{"formula": "TaN", "sg": "No. 189", "case": "vanadium on the tantalum site, most favorable crystallographically distinct site", "xc": "r2SCAN", "Bader charge of V [e]": 1.24, "magnetic moment of V [μB]": 0, "relaxation volume [Å³]": -3.1, "shortest V-N distance [Å]": 1.97}
{"formula": "substitutional vanadium on an zirconium site in a-ZrB2", "case": "sample mean, one value per site", "xc": "r2SCAN", "remark": "a learned potential made the glass", "Bader charge of V [e]": 1.05, "Bader volume of V [Å³]": 11.2, "magnetic moment of V [μB]": 0.3, "distance from V to its nearest atom [Å]": 2.23}